gaseous Ir(acac)2⁻, singlet, anion of: bis(acetylacetonato)iridium; ωB97X-D3(BJ); Hirshfeld charge on the Ir atom -0.07 e; Hirshfeld charge on each acetylacetonato ligand -0.46 e
amorphous InGaZnO<sub>4</sub> (a-InGaZnO<sub>4</sub>), O atom (bonded to 1 In and 2 Ga at 1.86 to 2.21 Å), quenched structure 8, no defects; LAK on r2SCAN geometries (remark: such values missed their lab check; a learned potential made the glass); quadrupole coupling C_Q of ¹⁷O -3.45 MHz
clean (0001) surface of ruthenium, band of the in-plane vibration of H bonded to three Ru (2 modes per cell) at the reacting site before the step Cl* + H* → HCl (earlier: HCl dissociates at a bond to H), 1.0 nm² surface cell; r2SCAN+rVV10 (remark: such values missed their lab check in r2SCAN+rVV10); harmonic wavenumber of the band's lowest mode 791 cm-1; harmonic wavenumber of the band's highest mode 813 cm-1
vacuum-separated HfO<sub>2</sub> (010) slab containing 6 cation layers and constructed from the monoclinic structure (space group P21/c), 1 NH<sub>3</sub> adsorbed on each surface per 26 Å² cell; one-shot HSE06 on r2SCAN+rVV10 orbitals and geometries (remark: not checked against measurements; sensitive to the arrangement of H; the k-mesh can miss a band edge); ionisation energy (mean of both faces) 7.00 eV; electron affinity (mean of both faces) 1.45 eV; calculated band gap (counting any surface states) 5.6 eV